Calculated properties

We ran harmonic transition-state theory on optB88-vdW//rev-vdW-DF2 on the reaction RhCp(CO)2* → Rh(cyclo[CCHCHCHCH])(CO)2* + H* on Rh(211) (remark: the same calculation in rev-vdW-DF2 missed its lab check on barriers; an adsorbate's ring lies on the surface, and has nearly left its metal; the barrier may be too low, as DFT didn't follow the whole path; it probably has a faster way to split) and found that its 300 °C reverse rate constant per site at unit coverages, log10(k/s⁻¹) is 8.8. We ran harmonic transition-state theory on rev-vdW-DF2 on decomposition of SiH2Cl2* to SiH2Cl* + Cl* on Co/Si-terminated CoSi(100) preloaded with 1.9 (EtCp)/nm² (cell cross-section 1.56 nm^2) (remark: this method missed its lab check on clean surfaces' barriers; the barrier may be too high, as the path starts above the reactants' lowest state) and found that its 300 °C reverse rate constant per site at unit coverages, log10(k/s⁻¹) is 5.4 and its log10 γ (reaction probability per gas-phase collision with the surface, no blocking by the layer, 300 °C) is 0.0.